Q: What does ωB97X-D3(BJ) give for an intermediate of the gas-phase ligand exchange Nb(N(CH3)2)5 + BH3 → NbH(N(CH3)2)4 + BH2N(CH3)2 (singlet, with both the old and the new bonds)?
A: The Nb–N distance (bond broken in the reaction) is 2.32 Å, the Mayer bond order for the niobium–nitrogen bond that undergoes cleavage in the reaction is 0.33, the B–H distance (bond broken in the reaction) is 1.28 Å, the Mayer bond order for the boron–hydrogen bond that undergoes cleavage in the reaction is 0.59, the Nb-H internuclear distance for the bond formed in going from reactants to products is 1.99 Å and the Nb-H MBO (bond formed on reaction) is 0.37.